Calculated properties

LAK gives the (0001) surface of Ba3GaN3 (space group P63/m) (14.2 Å film) a valence band maximum below the vacuum level of 3.0 eV.
LAK gives a 2D sheet of molybdenum ditelluride (MoTe2) a valence band maximum below the vacuum level of 4.8 eV.
r²SCAN+rVV10 predicts that a 2D sheet of rhombohedral GeBi2Te4 (space group R-3m) (1 monolayer) has a valence band maximum below the vacuum level of 5.4 eV.
PBE predicts that the (100) surface of GaAl2Sb2As (space group Imm2) (8.6 Å film) has a valence band maximum below the vacuum level of 4.9 eV.
PBE gives a slab cut parallel to the (100) plane of GeSiN2O (roughly 10 angstroms thick, using the ordered phase's crystallographic axes, outermost nitrogen atoms replaced by arsenic) a valence band maximum below the vacuum level of 5.3 eV.
HSE06@PBE predicts that the (111) surface of antifluorite K2Se (space group Fm-3m) (4.3 Å film) has a valence band maximum below the vacuum level of 3.9 eV.
PBE gives a 2D sheet of trigonal HfSSe (space group P3m1) (1 monolayer) a valence band maximum below the vacuum level of 5.7 eV.
WC gives the orthorhombic Ga5As2Sb3 (100) surface (space group Imm2) (film 6.3 angstroms in thickness) a valence band maximum below the vacuum level of 4.7 eV.
LDA gives a 2D sheet of Ga4TeSeS2 (remark: doubtful) a valence band maximum below the vacuum level of 5.4 eV.
rev-vdW-DF2 predicts that a sheet of Janus PtSSe (space group P3m1) (2 layers) (remark: doubtful) has a valence band maximum below the vacuum level of 5.8 eV.
LAK predicts that the (010) surface of SiGeO4 (space group Cmmm) (12.4 Å film) has a valence band maximum below the vacuum level of 8.2 eV.
LDA gives the scheelite strontium tungstate (001) surface (space group I4_1/a) (film 5.9 angstroms in thickness) a valence band maximum below the vacuum level of 7.0 eV.